DFT results

monoclinic HfO2, Li–Zr complex (Li_i–Zr_Hf)
functional: HSE06
remark: some electrons of Zr_Hf–Li_i(-1) may be the host's own
defect magnetic moment μ in the q = -1 state: 0 Bohr magnetons